Within HSE06, Ag on Ga's site in zinc-blende GaAs [F-43m] (charge -1, spin 1/2, about C1 symmetry, nucleus: As with 4 Ga at 2.46 to 2.47 Å, 3.96 Å from the atom with the most spin) (remark: sensitive to the k-mesh; rough, as it's sensitive to the k-mesh) is found to have a quadrupole coupling constant e²qQ/h of ⁷⁵As of -8.03 MHz and an electric field gradient asymmetry parameter of 0.81.